First-principles data

Within DFT (r2SCAN), monoclinic Fe4Nb18O51 in No. 12 is found to have a maximum local magnetic moment of 3.47 Bohr magnetons, a saturation magnetisation μ_0M_s of 0.00 T and an energy of the lowest non-ferromagnetic order relative to the ferromagnetic state of -384 meV per magnetic atom.
LiMn3V2Te6 in P-31m was studied in r2SCAN+rVV10 (remark: the magnetic order is undecided), where its maximum local magnetic moment equals 4.39 Bohr magnetons, its saturation magnetisation μ_0M_s equals 0.00 T, its magnitude of the spin polarization at the Fermi level equals 0.00 % and its energy of the lowest non-ferromagnetic order relative to the ferromagnetic state equals -45 meV per magnetic atom.